At the LDA level, SiGe9 (space group I-4m2) (+1.6% uniaxial strain along [110], other dimensions held) shows a theoretical smallest direct gap of 0.335 eV.